{"compound": "TMS-capped α-cristobalite SiO2(101) (2.4 OTMS/nm², 2.4 OH/nm²)", "system": "etch step (*O)Si(CH3)3 + SF4(g) → (*O)SiF(CH3)2 + CH3(SF3)(g) (SF4 replacing CH3), periodic surface cell, 1.63 nm² in area", "method": "rev-vdW-DF2//r2SCAN+rVV10", "remark": "r2SCAN+rVV10 missed its lab check on barriers; a lower path may exist", "activation barrier (from the adsorbed state) [eV]": 1.98, "transition-state energy (relative to the separated reactants) [eV]": 1.75, "reverse barrier (from the adsorbed products) [eV]": 4.16, "overall barrier (largest rise from any state to a later one, desorption included) [eV]": 1.98}